RPBE-D3//r²SCAN+rVV10 run on AlMe2Cl adsorbed on fluorinated monoclinic HfO2(-111), with 18.3 F per nm², not dissociated, surface concentration 0.76E14 cm-2 (remark: not checked against measurements; counts from the monomer, though the vapour can be largely dimers; the surface is metastable, as it has a lower form; a bond of the surface opens) finished: adsorption energy E_ads (negative = exothermic) = -0.92 eV
optB88-vdW//rev-vdW-DF2 run on C6H6* on Rh(211) (remark: the same calculation in rev-vdW-DF2 missed its lab check) finished: E_ads (negative if bound) = -2.40 eV, formation energy relative to CH4(g) and H2(g) = 3.87 eV
rev-vdW-DF2 run on SiH2Cl2 on θ-TaN(0001) with a full NH layer in place of the next N layer, not dissociated, surface concentration 1.12E14 cm-2 (remark: not checked against measurements; an idealized termination) finished: adsorption energy E_ads (negative = exothermic) = -0.32 eV
rev-vdW-DF2 run on SiH4 on clean NiAl(110), not dissociated, surface concentration 1.08E14 cm-2 (remark: the same calculation in r2SCAN+rVV10 missed its lab check; partly dissociated, with a bond stretched by over 18%) finished: adsorption energy E_ads (negative = exothermic) = -0.88 eV
r²SCAN+rVV10 run on pyrrole adsorbed on bare RuAl(110), not dissociated, surface concentration 1.00E14 cm-2 (remark: this method missed its lab check) finished: adsorption energy E_ads (negative = exothermic) = -1.78 eV
vdW-DF2 run on C2H2 on clean TiN(100), not dissociated, surface concentration 0.86E14 cm-2 (remark: the same calculation in r2SCAN+rVV10 missed its lab check) finished: adsorption energy E_ads (negative = exothermic) = -0.56 eV
HSE06-D3//r²SCAN+rVV10 run on EtSH adsorbed on amorphous SiO2 with 4.1 OH per nm², not dissociated, surface concentration 0.69E14 cm-2 (remark: the same calculation in r2SCAN+rVV10 missed its lab check; one small patch, and a learned potential made the glass; the surface is metastable, as it has a lower form) finished: adsorption energy E_ads (negative = exothermic) = -0.82 eV
RPBE-D3//r²SCAN+rVV10 run on SiH(NMe2)3 adsorbed on bare Si(100), with buckled dimers (p(2×2)), not dissociated, surface concentration 0.85E14 cm-2 (remark: the same calculation in r2SCAN+rVV10 missed its lab check; at best metastable, as a reacted form is lower in r2SCAN+rVV10) finished: adsorption energy E_ads (negative = exothermic) = -1.59 eV